DFT results

formula & symmetry & case & theory & remark & result \\
\hline
5-layer stack of BN in Ab Bc Ca Bc Cb stacking & - & sites lettered from the bottom, anions in capitals & rev-vdW-DF2 & not checked against measurements & spacing between the facing atomic planes of layers 1 and 2 (from the bottom) 3.272 Å; spacing between the facing atomic planes of layers 2 and 3 (from the bottom) 3.261 Å; spacing between the facing atomic planes of layers 3 and 4 (from the bottom) 3.258 Å; spacing between the facing atomic planes of layers 4 and 5 (from the bottom) 3.285 Å \\
bare Ru(0001) & - & N atom (in C4H12N2Si; bonded to 2 C and Si) of reacted SiH2(NMe2)2 (split into C4H13N2Si (on Ru) and H (on Ru)), coverage 0.99 per nm² & PBEsol ΔSCF on r2SCAN+rVV10 geometries & its lab check passed, but had no case like this; other products may be lower & core-level N 1s binding energy (from the Fermi level, calibrated to one measured line) 398.28 eV \\
gaseous ZnCl2(CO) & - & name: carbonyldichlorozinc & ωB97M-V//ωB97X-D3(BJ) & not checked against measurements & vertical ionization energy 11.34 eV; adiabatic ionization energy 10.65 eV; vertical electron affinity 0.08 eV; adiabatic electron affinity 1.33 eV; anion vertical detachment energy 2.32 eV \\
baddeleyite (ZrO2) & - & silicon on the zirconium site, charge 0, C1 symmetry, local vibrational mode: the 3rd highest of 3 & r2SCAN meta-GGA & its lab check passed, but had no case like this; the structure may be metastable in r2SCAN; may lie within the host's longitudinal optical band & isotope shift of the harmonic wavenumber (³⁰Si in place of ²⁸Si at the defect's Si) -9.7 cm-1 \\
out-diffusion of nitrogen at the (110) face of molybdenum & - & the most weakly bound atom of an adsorbed layer of 5.3 N atoms/nm² (3 per cell), with the others left on the surface, from its most stable site 2.15 to 4.3 Å deep to that up to 2.15 Å deep & BEEF-vdW + harmonic transition-state theory on rescaled rev-vdW-DF2 geometries and vibrations & not checked against measurements & log10 of the rate constant in s⁻¹ (200 °C) -0.1; log10 of the rate constant in s⁻¹ (300 °C) 2.2; log10 of the rate constant in s⁻¹ (400 °C) 3.8 \\
Ag & Fm-3m, #225 & hydrogen diffusing interstitially, no tunneling, under 1 bar of H2, as if the solution stayed dilute and no compound formed & r2SCAN + harmonic transition-state theory & this method missed its lab check on activation energies & log10 of the permeability in atoms/(m s) (100 °C) 7.4; log10 of the permeability in atoms/(m s) (400 °C) 12.8; log10 of the permeability in atoms/(m s) (800 °C) 15.3 \\
amorphous ternary oxide containing indium and zinc in a mole ratio of 1 to 3 & - & Zn atom (bonded to 4 O; 2.39 Å from the defect) at interstitial H (charge -1; as a hydroxyl; nearest metals Zn at 2.3 Å, Zn at 2.3 Å, Zn at 2.4 Å, Zn at 2.5 Å and Zn at 2.7 Å) & LAK on r2SCAN geometries & such values missed their lab check; a learned potential made the glass; it may ionize in a larger cell; metals trap two of the electrons, and in HSE06 such forms are almost never as stable as charge +1; includes a lasting rearrangement of the glass & quadrupole coupling C_Q of ⁶⁷Zn 15.2 MHz \\
amorphous ternary oxide containing indium and zinc in a mole ratio of 2 to 1 & - & O atom (bonded to 1 In and 2 Zn at 1.88 to 2.10 Å), defect-free, quenched sample 1 & r2SCAN with semicore states & such values missed their lab check; a learned potential made the glass & quadrupole coupling C_Q of ¹⁷O 4.15 MHz \\
WN & Pm-3m, #221 & ruthenium diffusing interstitially & r2SCAN meta-GGA & not checked against measurements; a lower path may be missing & migration barrier (in all three dimensions) 5.01 eV; solution energy at the highest saddle (against bulk Ru) 6.71 eV \\
non-crystalline SiO2 with 4.1 surface OH groups per square nanometer & - & reaction [C4H10O3P]* + Ru(PhEt)(Et-chd) → [C4H10O3P]Ru(PhEt)* + Et-chd (Ru(PhEt)(Et-chd) = (1-ethyl-1,4-cyclohexadiene)(ethylbenzene)ruthenium) at a full inhibitor layer of butylphosphonic acid (bound by BuPO3H2 + OH* → PC4H10O3* + H2O; 3.4 per nm²), less one molecule per cell,, 1.45 nm² cell & r2SCAN+rVV10 & not checked against measurements; from a constrained structure, not a true saddle; one patch of a glass that a learned potential made; the constraint may raise the top; the products lie above the transition state; the slab has a lower form & transition-state energy (relative to the separated reactants) 1.55 eV \\
gas-phase dissociative ionization e⁻ + SiH2(tBu) → SiH(tBu)⁺ + H + 2 e⁻ & - & - & r2SCAN-D4//ωB97X-D3(BJ) & not checked against measurements & thermochemical threshold energy at 0 K 10.59 eV \\
unsupported (111) nanosheet comprising 5 cationic layers of m-Hf0.5Zr0.5O2 (P21/c) & - & Hf and Zr in alternate planes, with 3 H2O taken up on each face per 49 Å² cell & one-shot HSE06 on r2SCAN+rVV10 orbitals and geometries & the same calculation in r2SCAN+rVV10 missed its lab check & surface energy (mean of both faces, relative to the crystal and free H2O at 0 K) 0.09 J/m²; energy change from the bare film (per H2O taken up, negative if favorable) -1.224 eV \\
low-density a-InGaZnO4 (ρ = 5.53 g/cm³) & - & O atom (bonded to 2 In and 2 Zn; 2.70 Å from the defect) at an O vacancy (charge +2; the missing O was bonded to 2 Ga and 3 Zn; nearest metals Zn at 2.1 Å, Ga at 2.2 Å, Zn at 2.4 Å, Zn at 2.4 Å and Ga at 2.8 Å) & r2SCAN meta-GGA & such values missed their lab check; a learned potential made the glass; includes a lasting rearrangement of the glass & quadrupole coupling C_Q of ¹⁷O 4.29 MHz; field-gradient asymmetry η 0.10 \\
Al(111) with 3.6 H/nm² on the terrace & - & etch step *AlH2 + *H → AlH3(g) (the Al is an adatom, and takes H from the terrace), 1.10 nm² cell & rev-vdW-DF2//r2SCAN+rVV10 & not checked against measurements; a higher saddle may lie on the way; the saddle may be that of another motion & activation barrier -0.02 eV; reverse barrier (from the adsorbed products) 0.42 eV; overall barrier (largest rise from any state to a later one, desorption included) 1.08 eV \\
gas-phase reaction GeMe4 + NH3 → GeMe3(NH2) + CH4 & - & - & transition-state theory on ωB97M(2)//PBE0-D3(BJ) & not checked against measurements; the barrier from the reactants' complex may be much higher & log10 of the rate per molecule in s⁻¹ under 100 Pa of the co-reactant (200 °C) -22.8; log10 of the rate per molecule in s⁻¹ under 100 Pa of the co-reactant (300 °C) -18.2; log10 of the rate per molecule in s⁻¹ under 100 Pa of the co-reactant (400 °C) -15.0 \\
wurtzite AlN & P6_3mc, #186 & zinc on the aluminum site & r2SCAN meta-GGA & - & Bader charge of the Zn atom (defect charge -1) 1.09 e \\